Simulation summary

[r²SCAN] Hf4Fe3Pd (space group Pmmm): net moment = 0.24 μB/atom